20 nm Ga20In16N36 film with Li–O defect complexes; HSE06 multiphonon and radiative capture coefficients in Shockley-Read-Hall statistics; log10(τ_SRH): -8.16 s
Cd in 20 nm of Ga17In19N36; VASP (HSE06 on PBE+U geometries); log10(τ_SRH): -5.11 s